rev-vdW-DF2//r²SCAN+rVV10 gives the reaction C3H7Cl2Si* + H2 → C3H8Cl2Si + H* at a full inhibitor layer of trichloro(propyl)silane (bound by Si(nPr)Cl3 + H* → SiC3H7Cl2* + HCl; 2.6 per nm²) on amorphous Si3N4 surface with 4.3 NH2 nm⁻² and 4.3 NH nm⁻² (supercell area of 1.16 nm²) (remark: r2SCAN+rVV10 missed its lab check on layers' densities and losses; its edge-sharing tetrahedra may be unusually reactive; one patch of a glass that a learned potential made; the slab has a lower form) a reaction energy to the adsorbed products, relative to the separated reactants of 0.56 eV, a reaction energy between isolated reactants and isolated products of 1.07 eV and a product desorption energy of 0.51 eV. r²SCAN+rVV10//rev-vdW-DF2 predicts that the surface reaction Ru(cyclo[CH2CHCHCHCHCH])_ads → Ru_ads + cyclo[CH2CHCHCHCHCH]_ads on Ru(0001) (remark: this method puts whole depositions too far uphill) has a reaction energy at infinite separation of the adsorbed species of -0.51 eV. r²SCAN+rVV10 predicts that the reaction RuO4 → RuO4* (between the inhibitors) at a full inhibitor layer of benzenethiol (bound by PhSH → C6H5S* + ½ H2; 5.4 per nm²), less one molecule per cell, on bare Cu(111) (1.48 nm² cell) (remark: not checked against measurements; the inhibitors move aside, over an unknown barrier) has a reaction energy to the adsorbed products, relative to the separated reactants of -2.71 eV. r²SCAN+rVV10//rev-vdW-DF2 gives the reaction W((CH3)3CN)(N(CH3)2)2* → W(N(CH3)2)2* + (CH3)3CN* on W(110) (remark: this method puts whole depositions too far uphill) a reaction energy at infinite separation of the adsorbed species of -1.33 eV. rev-vdW-DF2//r²SCAN+rVV10 gives the reaction O-Hf(NEtMe)3* + O → O-Hf(NEtMe)2(NMeCHMe)* + OH (hydrogen abstraction by a radical; following O-H* + Hf(NEtMe)4 → O-Hf(NEtMe)3* + HNEtMe; the grafted Hf is bonded to one O and one OH of the surface) on α-cristobalite SiO2(101) with 4.9 single silanols per nm² (1.63 nm² cell) (remark: not checked against measurements) an energy of the separated products relative to the separated reactants of -0.80 eV. RPBE//r²SCAN+rVV10 gives the etch step *MoBr2 + *Br → MoBr3(g) (the Mo is an adatom, and takes Br from the terrace) on Mo(110) with 0.9 Br/nm² on the terrace (cell area 1.12 nm²) (remark: not checked against measurements; other bonds change too) a reaction energy with the adsorbed products as the final state of 0.58 eV. rev-vdW-DF2 gives decomposition of adsorbed CH2NC to adsorbed CH2 and adsorbed CN on Al/Co-terminated CoAl(110) (remark: not checked against measurements) a reaction energy at infinite separation of the adsorbed species of -0.41 eV. RPBE//rev-vdW-DF2 predicts that the reaction Al(CH3CH(CH2)CH3)2(Cp)* → Al(CH3CH(CH2)CH3)(Cp)* + CH3CH(CH2)CH3* on Al-terminated RuAl(100) (remark: this method puts whole depositions too far uphill) has a reaction energy at infinite separation of the adsorbed species of -0.19 eV.